{"compound": "Nb5VSn2", "space_group": "P-4m2, #115", "method": "r2SCAN", "cell volume per atom [A^3/atom]": 18.3}
{"compound": "NbV6W5", "space_group": "Immm, #71", "method": "r2SCAN", "cell volume per atom [A^3/atom]": 14.6}